Simulation summary

Within rev-vdW-DF2, an ordered monolayer of the amine C4H11N (R-NH2 → RNH2*, R = butyl) on bare (110)-oriented molybdenum surface (3.58 molecules/nm², 1 per cell) (remark: not checked against measurements) is found to have a SAM formation energy per molecule vs the unfunctionalized surface and gas-phase precursor (negative if exothermic) of -1.39 eV, a grafting energy per unit area from the vapour onto the ungrafted surface (negative = favourable) of -5.0 eV/nm² and a work function of the bare surface of 4.86 eV.